Calculated properties

Formula & Space group & System & Functional & Remark & Result \\
\hline
SnPo & F-43m & (110) surface, 12.7 Å film & HSE06 hybrid DFT & - & ionization energy 4.77 eV \\
monoclinic TiTaNb$_{3}$ & C2/m & - & MACE-MPA-0 (machine-learned potential) & - & bulk modulus 152 GPa \\
MnSbS2Cl & Pnma & Se substituting for S (5-fold site), 1 in 16 & DFT-LDA & not the ground state & theoretical widest gap near the Fermi level 0.657 eV; theoretical gap between filled and empty levels 0.657 eV \\
monoclinic Ta$_{3}$NbNi$_{2}$Si$_{4}$ & Cm & - & r2SCAN meta-GGA & - & energy of formation -0.71 eV/atom \\
rhombohedral NaN$_{3}$ & R-3m & - & HSE06 hybrid DFT & - & volume 14.9 Å³/atom \\
tetragonal HfTi$_{4}$N$_{5}$ & I4/mmm & - & MACE-MPA-0 (machine-learned potential) & - & volume 10.1 Å³/atom \\
(100) tetragonal BaAuZn$_{2}$Si surface & I4mm & slab thickness = 6.6 Å & r2SCAN meta-GGA & - & density of states within about 0.2 eV of the Fermi level 0.486 states/eV per atom \\
trigonal Ti$_{3}$AlCN & P-3m1 & neutral Ti$_\text{Al}$ center, 48-atom simulation cell & DFT (PBEsol) & - & density of states within about 0.4 eV of the Fermi level 0.465 states/eV per atom \\
rhombohedral CoI$_{3}$ & R-3 & 2D form, 2L & GW (G₀W₀@r²SCAN) & - & theoretical band gap 2.40 eV \\
W3Mo2S6Se4 & Cm & sheet, 2 layers & PET-OMat-S+D3(BJ) (machine-learned potential) & - & cleavage energy 0.55 J/m2 \\
(001) orthorhombic TiNb$_{2}$Ge$_{6}$ surface & C222 & slab thickness = 6.8 Å & DFT (PBEsol) & - & work function 4.17 eV \\
tetragonal Sr$_{5}$Bi$_{2}$O$_{2}$ & P4/mmm & - & HSE06 hybrid DFT & - & theoretical widest gap near the Fermi level 1.199 eV; theoretical gap between filled and empty levels 1.199 eV \\
ZnIn2S4 & - & Pb substituting for In (4-fold site) in a sheet, 1 in 8 & DFT (PBEsol) & doubtful: the moment doesn't fit the electron count, so bands are partly filled on this k-mesh & net spin moment of the cell 0.555 μB; largest spin moment on one atom 0.061 μB \\
trigonal BaSi$_{2}$ & - & neutral Ni$_\text{i}$ center, 54-atom simulation cell & r²SCAN+rVV10 & - & density of states within about 0.4 eV of the Fermi level 0.290 states/eV per atom \\
cubic ScZr$_{3}$O & Pm-3m & - & MACE-MPA-0 (machine-learned potential) & - & shear modulus (Hill average) 57.51 GPa; Young's modulus (Hill average) 146.1 GPa; elastic constant C11 154.0 GPa; elastic constant C12 81.63 GPa; elastic constant C44 78.48 GPa; Poisson's ratio (Hill average) 0.270 \\
hexagonal Sr$_{5}$InGa$_{5}$ & P-6m2 & La$_\text{Sr}$ center (5-fold site), 1 out of 15 & optB88-vdW & - & density of states within about 0.4 eV of the Fermi level 0.529 states/eV per atom \\
monoclinic Cs$_{2}$PdSb$_{2}$ & C2/c & Ag$_\text{Pd}$ center, 1 out of 6 & r2SCAN meta-GGA & - & substitution energy 1.04 eV \\
V2Pt3 & I4/mmm & Pd substituting for Pt (next to 8 Pt and 4 V), 1 in 15 & vdW-DF3-opt1 & - & density of states within about 0.4 eV of the Fermi level 0.840 states/eV per atom \\
BaMgAuAg & R3m & - & r²SCAN-L & doubtful: it includes the strain energy of another functional's geometry & energy of formation -0.47 eV/atom \\
rhombohedral Hf$_{2}$ZnC & R-3m & neutral V$_\text{Zn}$ center, 28-atom simulation cell & DFT (PBEsol) & - & density of states within about 0.4 eV of the Fermi level 0.427 states/eV per atom \\
15R-SiC & - & Re$_\text{Si}$ center (site 4 of 5), 1 out of 35 & OFR2 & - & net spin moment of the cell 1 μB; largest spin moment on one atom 0.750 μB \\
(110) tetragonal Pt$_{4}$Cu surface & I4/m & slab thickness = 12.9 Å & DFT-LDA & - & density of states within about 0.2 eV of the Fermi level 1.439 states/eV per atom \\
(101) tetragonal Ba$_{2}$LaRh surface & P4/nmm & slab thickness = 4.0 Å & SOGGA & - & work function 2.34 eV \\
AsSeCl & P3m1 & sheet, 3 layers & PBEsol+D3(BJ)+SOC & doubtful & work function 4.10 eV \\
(110) cubic RbKMnF$_{6}$ surface & F-43m & slab thickness = 8.8 Å & DFT (PBEsol) & - & surface energy 0.16 J/m2 \\
Ta2BP & P63/mmc & (11-20) surface, 8.3 Å film & MGGAC & - & work function 4.33 eV \\
cubic Ti$_{3}$In & Pm-3m & - & r2SCAN meta-GGA & - & volume 17.9 Å³/atom \\
orthorhombic Nb$_{3}$CAs & Cmcm & - & mBEEF & doubtful: it includes the strain energy of another functional's geometry & energy of formation -0.64 eV/atom \\
(110) cubic V$_{2}$MoFe surface & Fm-3m & slab thickness = 8.3 Å & HISS+SOC & - & theoretical band gap 0.00 eV \\
PuOI & P4/nmm & - & HSE12s & - & net moment 1.67 μB/atom \\
Ru2CoNi2Al3 & R3m & neutral Ru-on-Al antisite (site 2 of 3), 32-atom cell & DFT (PBEsol) & - & density of states within about 0.4 eV of the Fermi level 0.841 states/eV per atom; spin polarisation near the Fermi level -28.51 %; net spin moment of the cell 11.12 μB; largest spin moment on one atom 1.736 μB \\
monoclinic SnS & P2$_{1}$/m & Te$_\text{S}$ center, 1 out of 16 & vdW-DF3-opt2 & doubtful: it includes the strain energy of another functional's geometry & substitution energy 0.94 eV \\